DFT results

| formula | symmetry | case | method | result |
|---|---|---|---|---|
| AlRe4Ta3 | I4/mmm | (213) surface plane | PBEsol | surface energy 3.53 J/m² |
| pyrochlore O7Os2Y2 | - | - | r2SCAN | bulk modulus 215 GPa |
| Fe2Pd5Pt2 | C2/m | - | r2SCAN | bulk modulus 198 GPa |
| AsB3O6 | P2_13 | - | r²SCAN+rVV10 | volume 16.8 Å³ per atom |